First-principles data

| crystal | symmetry | case | functional | remark | result |
|---|---|---|---|---|---|
| cubic AlP | F-43m, No. 216 | pure shear stress on the (111) plane in the [11-2] direction | r2SCAN | - | change in volume when sheared to 1.4% strain 0.0 %; change in volume when sheared to 3.5% strain 0.0 %; change in volume when sheared to 7% strain -0.2 %; change in volume when sheared to 10.5% strain -0.4 %; change in volume when sheared to 14% strain -0.7 %; change in volume when sheared to 17.5% strain -1.1 % |
| hexagonal BN | - | N_{B}–N_{B} center, at the measured lattice, charge -1, spin 1/2, about C1 symmetry, nucleus: N with 3 N at 1.40 to 1.46 Å, part of the defect, 2.74 Å from the atom with the most spin | r2SCAN on HSE06 geometries | a lower, rearranged state exists | quadrupolar coupling constant CQ for nitrogen-14 -7.89 MHz; net spin within the atom's Voronoi cell 0.009 electrons |
| interstitial N in the subsurface of Si-terminated ZrSi2(021) | - | axes c < a < b, the most weakly bound atom of an adsorbed layer of 9.8 N atoms/nm² (6 per cell), with the others left on the surface, most stable site up to 2.58 Å deep | rev-vdW-DF2 | this method missed its lab check on pure metals; the layer reconstructs the surface, and other reconstructions may be lower; metastable, as a structure with one of the layer's atoms under the surface lies lower | energy relative to adsorbed N 0.10 eV |
| wurtzite GaN | P63mc | P on N's site next to P on N's site, charge +1, spin 1/2, about Cs symmetry, nucleus: Ga with 3 N at 1.92 Å and 1 P at 2.29 Å, 2.29 Å from the atom with the most spin, mean of 2 alike | DD-PBE0 on HSE06 geometries | this charge is never the stable one; the isotropic part lacks core polarization | gallium-69 contact hyperfine constant 44.3 MHz; anisotropic part (A∥ − a_iso)/2 of the ⁶⁹Ga hyperfine interaction 23.1 MHz |